* NaCaAu4 (F-43m): linear response in PBEsol electron-phonon coupling λ 0.25
* cubic BaTiO3 (Pm-3m): r2SCAN hole mass in the heaviest direction 1.942 mₑ, holes' distance to the next band at their edge 0.00 eV, complexity factor of the electrons 6.7
* BiCdO2Cl (P21/m): r2SCAN electronic permittivity 4.39, lowest optical vibration at Γ 68 cm⁻¹, highest vibration at Γ, with the longitudinal shift 574 cm⁻¹, mean frequency of the polar vibrations 99 cm⁻¹
* Cs2MoS4 (Pnma): r2SCAN+rVV10 formation energy -1.19 eV/atom